DFT results

When Hg3S2Se in #5 (+1% biaxial strain in the (001) plane) is calculated with PBE+D3, the theoretical band gap E_g is 0.98 eV.
When ZrAl2Sn in #25 is calculated with GGA-PBE, the atomic volume is 20.2 A^3/atom.
We ran GFN1-xTB (tight binding) on GeBi4Te7 in #164 (-0.75% uniaxial strain along [1-100]) and found that its frequency of the lowest Γ-point optical mode (negative values denote imaginary frequencies) is -151.5 cm^-1.
When SiGe15 in #156 (+2% biaxial strain in the (0001) plane) is calculated with SevenNet-l3i5 (machine-learned potential), the atomic volume is 24.2 A^3/atom.